{"compound": "KRhTe₂(10-10) surface", "space_group": "P-3m1", "system": "7.1-Å-thick slab", "method": "r2SCAN meta-GGA", "mean distance to the nearest neighbour [Å]": 2.821, "distance between the film's outermost nuclei [Å]": 5.609, "shortest distance between two atoms [Å]": 2.598}
{"compound": "VPt₈(110) surface", "space_group": "I4/mmm", "system": "5.9-Å-thick slab", "method": "r2SCAN meta-GGA", "mean distance to the nearest neighbour [Å]": 2.668, "distance between the film's outermost nuclei [Å]": 3.790, "shortest distance between two atoms [Å]": 2.666}
{"compound": "Sc₆GeSe₂S₃(010) surface", "space_group": "C2/m", "system": "5.6-Å-thick slab", "method": "r2SCAN meta-GGA", "mean distance to the nearest neighbour [Å]": 2.581, "distance between the film's outermost nuclei [Å]": 4.071, "shortest distance between two atoms [Å]": 2.469}
{"compound": "TlPS3", "space_group": "Immm", "system": "(110) surface, 15.4 Å film", "method": "HSE06 hybrid DFT", "mean distance to the nearest neighbour [Å]": 2.263, "distance between the film's outermost nuclei [Å]": 13.39, "shortest distance between two atoms [Å]": 1.968}
{"compound": "Y₃PtIn₃Sn₂(10-10) surface", "space_group": "P-62m", "system": "19.5-Å-thick slab", "method": "r2SCAN meta-GGA", "mean distance to the nearest neighbour [Å]": 2.899, "distance between the film's outermost nuclei [Å]": 17.82, "shortest distance between two atoms [Å]": 2.759}
{"compound": "Cd₅S₄Te(100) surface", "space_group": "I-4m2", "system": "6.3-Å-thick slab", "method": "HSE06 hybrid DFT", "mean distance to the nearest neighbour [Å]": 2.525, "distance between the film's outermost nuclei [Å]": 5.029, "shortest distance between two atoms [Å]": 2.474}
{"compound": "Zr₂TiSi₂(100) surface", "space_group": "P4/mbm", "system": "3.4-Å-thick slab", "method": "r2SCAN meta-GGA", "mean distance to the nearest neighbour [Å]": 2.620, "distance between the film's outermost nuclei [Å]": 1.999, "shortest distance between two atoms [Å]": 2.423}
{"compound": "ZrCuAl", "space_group": "P-6m2", "system": "(11-20) surface, 8.4 Å film", "method": "r2SCAN meta-GGA", "mean distance to the nearest neighbour [Å]": 2.564, "distance between the film's outermost nuclei [Å]": 6.669, "shortest distance between two atoms [Å]": 2.400}